| Crystal | Space group | Theory | Result |
|---|---|---|---|
| La8Ge3Te4S | R-3m, rhombohedral | r2SCAN+rVV10 | hyperbolic spectral bandwidth Δ(ħω) 0.00 eV; mean interband ε″ (800–2500 nm) 4.9 |
| Sr3Ag4Si4 | Immm, orthorhombic | r2SCAN | formation energy per atom -0.34 eV/atom |
| LiB2PO6 | C2/c, monoclinic | r2SCAN shifted to the HSE06 gap | refractive index n (λ → ∞) 1.62; ion-clamped dielectric constant 2.63; optical constant n at 589 nm 1.63; birefringence Δn at long wavelengths 0.009; birefringence at a wavelength of 589 nm 0.009; Abbe number 100 |
| Er10Ru10C19 | Cm, monoclinic | r2SCAN | C11 434 GPa; C12 111 GPa; C13 153 GPa; C22 307 GPa; C23 110 GPa; C33 363 GPa |
| AgVS2 | P-6m2, hexagonal | r2SCAN | V–S nearest-neighbor distance 2.36 Å; Ag–S nearest-neighbor distance 2.40 Å |
| Rb3CuO2 | P21/c, monoclinic | r2SCAN | computed minimum direct band gap 1.88 eV |
| SrYAuS3 | P21/m, monoclinic | r2SCAN shifted to the HSE06 gap | index of refraction at 589 nm almost perpendicular to the ab-plane 2.67; refractive index along the b axis at 589 nm 2.75; refractive index at 589 nm in a direction 6° from the a axis 2.95 |
| CdNpF6 | Fm-3m, cubic | r2SCAN+U | 4d orbital population per Cd atom (occupied states) 9.9; centre of gravity of the occupied Cd 4d states with respect to the top of the valence band -6.26 eV; 6d orbital population per Np atom (occupied states) 1.1; centre of gravity of the occupied Np 6d states with respect to the top of the valence band -4.06 eV; 5f orbital population per Np atom (occupied states) 3.6; centre of gravity of the occupied Np 5f states with respect to the top of the valence band -0.72 eV |
| Rb2HgPdBr6 | I4/mmm, tetragonal | r2SCAN+rVV10 shifted to the HSE06 gap | ordinary refractive index at 589 nm 3.42; refractive index at 589 nm for light polarized along c 2.04 |
| Hf2MnCo2Al5 | P4/mbm, tetragonal | r2SCAN | formation energy per atom -0.46 eV/atom |
| Hf6NiSi2 | P-62m, hexagonal | r2SCAN | ρλ product along the least favorable axis 38.4 ×10⁻¹⁶ Ω m² |
| Na2Mo4O13 | P-1 | HSE06 | computed minimum direct band gap 3.80 eV; computed band gap with SOC 3.35 eV |
| BaPd2F6 | I4/mmm, tetragonal | r2SCAN | largest magnetic moment from the spin density integrated over an atomic sphere 1.17 μB |
| CaAuIn3 | P21/m, monoclinic | r2SCAN | computed VBM–CBM gap 0.00 eV |
| Sr2Pt4AgGa3 | P-4m2 | r2SCAN | DOS(E_F) 0.43 per eV per atom |
| ZrB | Pnma, orthorhombic | r2SCAN | C44 162 GPa; C55 142 GPa; C66 163 GPa |